Computed values

α-Al2O3 [R-3c], Ga on Al's site next to N on O's site, in its lowest form at each charge by DD-r2SCAN (remark: not checked against measurements) → transition level above valence band (0/-1) 3.93 eV, pressure coefficient of the transition level's height above the valence band (0/-1) 5 meV/GPa, pressure coefficient of the transition level's depth below the conduction band (0/-1) 45 meV/GPa
hafnium zirconate [Cmmm, #65], Rh-for-Zr substitution (RhZr) by DD-RSH-CAM (remark: less sure for a partly filled d or f shell) → transition level above valence band (+1/0) 1.34 eV, transition level below conduction band (+1/0) 5.18 eV, transition level above valence band (0/-1) 2.19 eV, transition level below conduction band (0/-1) 4.33 eV, transition level above valence band (-1/-2) 4.45 eV, transition level below conduction band (-1/-2) 2.08 eV
zinc-blende CdTe [F-43m], interstitial B by DD-RSH-CAM (remark: a lower state may be missing; spin-orbit coupling matters here, and is left out; this method missed its lab check) → transition level above valence band (+3/+1) 0.59 eV, transition level below conduction band (+3/+1) 1.38 eV, transition level above valence band (+1/-1) 1.84 eV, transition level below conduction band (+1/-1) 0.12 eV
orthorhombic hafnium dioxide [Pca2<sub>1</sub>, #29], La-vacancy pair (LaHf–VO), energetically preferred configuration in each charge state by DD-r2SCAN (remark: not checked against measurements) → transition level above valence band (0/-1) 5.11 eV, pressure coefficient of the transition level's height above the valence band (0/-1) 8 meV/GPa, pressure coefficient of the transition level's depth below the conduction band (0/-1) 3 meV/GPa
zircon-type hafnium orthosilicate, Nb-for-Si substitution (NbSi) by G0W0@r2SCAN + r2SCAN relaxation energies (remark: less sure for a partly filled d or f shell; the host's gap may be too narrow; not converged with the cell's size; not checked against measurements) → transition level above valence band (+1/0) 5.26 eV
C [Fd-3m], Be on C's site next to O on C's site, net spin 0 μB at charge 0 and 1 μB at charge -1 by DD-r2SCAN → transition level above valence band (0/-1) 2.23 eV, transition level below conduction band (0/-1) 3.35 eV
gallium(III) nitride, Mn-vacancy pair (MnGa–VGa), energetically preferred configuration in each charge state by DD-r2SCAN (remark: the spin is unsure; not checked against measurements) → transition level above valence band (0/-1) 1.74 eV, pressure coefficient of the transition level's height above the valence band (0/-1) -4 meV/GPa, pressure coefficient of the transition level's depth below the conduction band (0/-1) 41 meV/GPa
an adatom of Ti on free-standing monolayer SnSe (puckered) by dielectric-dependent range-separated hybrid r2SCAN (remark: the same atoms are lower as another defect; an unsure charge correction; such values missed their lab check) → transition level above valence band (+2/+1) 0.88 eV, transition level below conduction band (+2/+1) 1.31 eV, transition level relative to the vacuum level (+2/+1) -4.20 eV, transition level above valence band (-1/-2) 1.85 eV, transition level below conduction band (-1/-2) 0.34 eV, transition level relative to the vacuum level (-1/-2) -3.23 eV
Ga3AlP4 [P-43m], Bi on Ga's site, an ordered alloy by r2SCAN with HSE06 band edges (remark: spin-orbit coupling matters here, and is left out) → transition level above valence band (+2/+1) 0.48 eV, transition level below conduction band (+2/+1) 1.81 eV, transition level above valence band (+1/0) 1.08 eV, transition level below conduction band (+1/0) 1.21 eV
rutile germanium oxide [P4<sub>2</sub>/mnm, #136], N-for-O substitution (NO), spin magnetic moments of 0 and 1 μB in charge states +3 and +2, respectively by HSE06 (remark: it has rearranged away from the named sites; one charge is never the lowest (negative U); the same atoms are lower as another defect) → transition level above valence band (+3/+2) 0.58 eV, transition level below conduction band (+3/+2) 3.20 eV
low quartz (silicon dioxide), F-vacancy pair (FO–VO), spin magnetic moments of 0 and 1 μB in charge states +1 and 0, respectively by HSE06 → transition level above valence band (+1/0) 5.02 eV, transition level below conduction band (+1/0) 2.80 eV
diamond cubic Si [Fd-3m], Sn on Si's site next to Zn on Si's site, net spin 0 μB at charge 0 and 1 μB at charge -1 by DD-r2SCAN → transition level above valence band (0/-1) 0.41 eV, transition level below conduction band (0/-1) 0.74 eV
rutile magnesium difluoride, O-for-F substitution (OF) by DD-RSH-CAM (remark: the carriers may be the host's own; a charge may not be stable; the host's gap may be too wide; this method missed its lab check) → transition level above valence band (+3/+1) 3.23 eV, transition level below conduction band (+3/+1) 10.99 eV
monoclinic arsenic(III) selenide [C2/m, #12], vanadium-for-As substitution, 4i Wyckoff site, 6 Se neighbours, mean distance 2.68 Å by r2SCAN+rVV10 with HSE06 band edges (remark: less sure for a partly filled d or f shell; this method missed its lab check) → transition level above valence band (+1/0) 0.21 eV, transition level below conduction band (+1/0) 0.85 eV
cubic MgZn<sub>7</sub>Se<sub>8</sub> [F-43m, #216], Pb-for-Mg substitution (PbMg), alloy with an ordered atomic arrangement by r2SCAN with HSE06 band edges (remark: spin-orbit coupling matters here, and is left out; the host's gap may be too narrow) → transition level above valence band (+2/+1) 0.52 eV, transition level below conduction band (+2/+1) 1.97 eV, transition level above valence band (+1/0) 1.17 eV, transition level below conduction band (+1/0) 1.33 eV
zircon (ZrSiO<sub>4</sub>), Be-for-Si substitution (BeSi) by HSE06 (remark: a charge may not be stable; the host's gap may be too narrow) → transition level above valence band (+2/+1) 0.19 eV, transition level below conduction band (+2/+1) 6.27 eV, transition level above valence band (+1/0) 1.17 eV, transition level below conduction band (+1/0) 5.29 eV, transition level above valence band (0/-1) 1.29 eV, transition level below conduction band (0/-1) 5.17 eV
magnesium aluminum oxide spinel, Ta-for-Al substitution (TaAl) by HSE06 (remark: spin-orbit coupling matters here, and is left out; less sure for a partly filled d or f shell; the host's gap may be too narrow) → transition level above valence band (+2/+1) 4.12 eV, transition level below conduction band (+2/+1) 3.06 eV, transition level above valence band (+1/0) 5.20 eV, transition level below conduction band (+1/0) 1.98 eV, transition level above valence band (0/-1) 6.18 eV, transition level below conduction band (0/-1) 1.00 eV
Si2CN4 [Aea2], interstitial Mo by HSE06 (remark: a lower state may be missing; less sure for a partly filled d or f shell; the host's gap may be too narrow; this method missed its lab check) → transition level above valence band (0/-1) 3.68 eV, transition level below conduction band (0/-1) 2.11 eV
orthorhombic MgZnO<sub>2</sub> [Pmc2<sub>1</sub>, #26], Pt-for-Zn substitution (PtZn), alloy with an ordered atomic arrangement by HSE06 (remark: spin-orbit coupling matters here, and is left out; less sure for a partly filled d or f shell; a charge may not be stable; the host's gap may be too narrow) → transition level above valence band (-1/-2) 3.74 eV, transition level below conduction band (-1/-2) 0.13 eV
monoclinic BiSbTe<sub>3</sub> [P2/m, #10], Ga-for-Sb substitution (GaSb), alloy with an ordered atomic arrangement by HSE06 (remark: an unsure finite-size correction; a charge may not be stable; a lower state may be missing; spin-orbit coupling matters here, and is left out; this method missed its lab check) → transition level above valence band (0/-2) 0.43 eV, transition level below conduction band (0/-2) 0.20 eV
tetragonal MgZnSe<sub>2</sub> [P-4m2, #115], Bi-for-Mg substitution (BiMg), alloy with an ordered atomic arrangement by r2SCAN+rVV10 with HSE06 band edges + a polaron self-interaction correction (remark: spin-orbit coupling matters here, and is left out; the host's gap may be too narrow) → transition level above valence band (+1/0) 2.06 eV, transition level below conduction band (+1/0) 0.88 eV
luzonite-type Ga<sub>3</sub>AlAs<sub>4</sub>, P-for-Al substitution (PAl), alloy with an ordered atomic arrangement by G0W0@r2SCAN + r2SCAN relaxation energies (remark: a charge may not be stable; not converged with the cell's size; not checked against measurements) → transition level above valence band (0/-1) 1.85 eV
3C-carborundum, Au-for-Si substitution (AuSi), spin magnetic moments of 1 and 2 μB in charge states +2 and +1, respectively by HSE06 → transition level above valence band (+2/+1) 0.09 eV, transition level below conduction band (+2/+1) 2.13 eV
nickel interstitial in amorphous Zr<sub>2</sub>Al<sub>2</sub>O<sub>7</sub>, average of the lowest-energy sites of the cells by PBEsol on r2SCAN geometries (remark: not checked against measurements; a learned potential made the glass; charge or spin leaves the guest in some cells) → transition level above valence band (+1/0) 2.75 eV, transition level above valence band (0/-1) 3.37 eV